Formula  Method  Remark  Log10 of the forward rate constant in s⁻¹ (200 °C, per site at unit coverages)  Log10 of the forward rate constant in s⁻¹ (300 °C, per site at unit coverages)  Log10 of the forward rate constant in s⁻¹ (400 °C, per site at unit coverages)  Log10 of the backward rate constant in s⁻¹ (300 °C, per site at unit coverages)
Langmuir–Hinshelwood step cyclo[C(CHCH2)CHCH(O)CHCHCH](a) + O(a) → cyclo[C(CCH2)CHCH(O)CHCHCH](a) + OH(a) over Mo(111)  harmonic transition-state theory on r2SCAN+rVV10//rev-vdW-DF2  the same calculation in rev-vdW-DF2 missed its lab check on barriers  2.2  4.1  5.4  10.7
Ir(CH2CHCH2)* + H* → Ir* + CH3CHCH2* on Ir(211)  harmonic transition-state theory on r2SCAN+rVV10//rev-vdW-DF2  the same calculation in rev-vdW-DF2 missed its lab check on barriers; only an estimate, as no saddle converged  1.5  3.5  4.9  10.3